Computed values

Crystal, System, Theory, Remark, Zn 2p BE shift vs. mean Zn BE of the defect-free film [eV]
amorphous InGaZnO4 of low density (5.53 g/cm³), "Zn atom (with a share of the trapped electrons; neighbours O at 1.88 and 2.10 Å; nearest metal Ga at 2.50 Å; 1.52 Å from the defect) at an O vacancy (charge 0; the missing O was bonded to 2 In, 1 Ga and 1 Zn; nearest metals Zn at 1.5 Å, Ga at 1.6 Å, In at 2.3 Å, In at 2.6 Å and Zn at 3.8 Å)", LAK ΔSCF on r²SCAN geometries, not checked against measurements; a learned potential made the glass, 0.51